## short-circuited Mo(110)/Pca2_1-Hf0.5Zr0.5O2(001)/Mo(110) heterostructure, 8 cation planes thick, ordered alloy, bcc Mo strained to fit the film, abrupt single-domain model, polarization counted from cubic fluorite, with Ti in place of all the outermost cations at its top interface, polarized toward the top interface
r2SCAN+rVV10 results
remark: not checked against measurements
out-of-plane electric field in the film (negative when opposite to the polarization): 2.9 MV/cm

## a shorted capacitor of polar (Pca21) Hf0.5Zr0.5O2 (001) between O-ended IrO2(100) electrodes, 8 cation planes thick, ordered alloy, rutile IrO2 strained to fit the film, abrupt single-domain model, polarization counted from cubic fluorite, with 1/2 O removed and 1/2 F added for each outermost cation at its top interface, polarized toward the top interface
r2SCAN+rVV10 results
remark: not checked against measurements; an electrode reconstructed; the film became distorted at an interface
out-of-plane electric field in the film (negative when opposite to the polarization): -9.9 MV/cm

## a shorted capacitor of tetragonal (P4mm) PbZr0.5Ti0.5O3 (001) between Ir-ended IrAl(001) electrodes, 16 cation planes thick, ending in (Zr,Ti)O2 below and PbO above, ordered alloy, CsCl-type IrAl strained to fit the film, abrupt single-domain model, polarized toward the top interface
RPBE on r2SCAN+rVV10 geometries results
remark: not checked against measurements; the electrode is strained by up to 5.7%; sensitive to the k-mesh
out-of-plane electric field in the film (negative when opposite to the polarization): -0.3 MV/cm

## short-circuited Pt(111)/Hf0.5Zr0.5O2(111)/Pt(111) capacitor with the film in the ferroelectric Pca2_1 phase, 6 cation planes thick, ordered alloy, fcc Pt strained to fit the film, abrupt single-domain model, polarization counted from cubic fluorite, with Ta in place of all the outermost cations and 1/2 O added for each outermost cation at its top interface, polarized away from the top interface
LDA on r2SCAN+rVV10 geometries results
remark: not checked against measurements; an electrode reconstructed
out-of-plane electric field in the film (negative when opposite to the polarization): 3.1 MV/cm

## a shorted capacitor of tetragonal (P4mm) PbTiO3 (001) between Fe(001) electrodes, 17 cation planes thick, ending in PbO, bcc Fe strained to fit the film, abrupt single-domain model
RPBE on r2SCAN+rVV10 geometries results
remark: not checked against measurements; carriers spilled into the film in r2SCAN+rVV10, so barriers and fields reflect a pinned band edge, not the interface
out-of-plane electric field in the film (negative when opposite to the polarization): -2.0 MV/cm

## wurtzite Al0.86B0.14N(0001) sandwiched between short-circuited N-terminated WN(0001) electrodes, monodomain layer 8 cation planes thick, lower-fraction cation ordered into zigzag chains, abrupt junctions, WN (NiAs prototype) strained to be commensurate with the layer
LDA on r2SCAN+rVV10 geometries results
remark: not checked against measurements; the electrode is strained by up to 5.5%; an electrode reconstructed
out-of-plane electric field in the film (negative when opposite to the polarization): 2.6 MV/cm

## a shorted capacitor of wurtzite AlN (0001) between Pt(111) electrodes, 8 cation planes thick, fcc Pt strained to fit the film, abrupt single-domain model, with 1 N added for each outermost cation at its top interface, polarized toward the top interface
TASK on r2SCAN+rVV10 geometries results
remark: not checked against measurements; an electrode reconstructed
out-of-plane electric field in the film (negative when opposite to the polarization): -7.0 MV/cm

## tetragonal (P4mm) BaTiO3(001) sandwiched between short-circuited Fe(001) electrodes, 16 cation planes thick, ending in TiO2 below and BaO above, bcc Fe strained to fit the film, abrupt single-domain model, polarized away from the top interface
r2SCAN+rVV10 results
remark: not checked against measurements; carriers spilled into the film in r2SCAN+rVV10, so barriers and fields reflect a pinned band edge, not the interface
out-of-plane electric field in the film (negative when opposite to the polarization): 0.1 MV/cm

## wurtzite Zn0.67Mg0.33O(0001) sandwiched between short-circuited W-terminated WN(0001) electrodes, film 8 cation planes thick, ordered alloy with zigzag chains of the rarer cation, NiAs-type WN electrodes strained to fit it, single polarization domain
r2SCAN+rVV10 results
remark: not checked against measurements; an interface reacted; carriers spilled into the film in r2SCAN+rVV10, so barriers and fields reflect a pinned band edge, not the interface
out-of-plane electric field in the film (negative when opposite to the polarization): -0.6 MV/cm

## a shorted capacitor of wurtzite Al0.67Sc0.33N (0001) between Mo(110) electrodes, 8 cation planes thick, ordered alloy with zigzag chains of the rarer cation, bcc Mo strained to fit the film, abrupt single-domain model, with Ta in place of the metal of the electrode's first plane at its top interface, polarized toward the top interface
r2SCAN+rVV10 results
remark: not checked against measurements
out-of-plane electric field in the film (negative when opposite to the polarization): 2.4 MV/cm

## Rh(111)/w-Al0.86Sc0.14N(0001)/Rh(111) capacitor in short circuit, thickness 8 cation planes, cation-ordered alloy (zigzag chains of the less abundant cation), fcc-Rh strained in plane to the ferroelectric, atomically sharp interfaces, monodomain
PBEsol on r2SCAN+rVV10 geometries results
remark: not checked against measurements
out-of-plane electric field in the film (negative when opposite to the polarization): 0.6 MV/cm

## shorted metal-ferroelectric-metal structure of Pca2_1 ZrO2(001) with Ti-terminated TiN(111) as top and bottom electrodes, 8 cation planes thick, rock-salt TiN strained to fit the film, abrupt single-domain model, polarization counted from cubic fluorite, with 1/2 O removed and 1/2 F added for each outermost cation at its top interface, polarized toward the top interface
PBEsol on r2SCAN+rVV10 geometries results
remark: not checked against measurements
out-of-plane electric field in the film (negative when opposite to the polarization): -0.8 MV/cm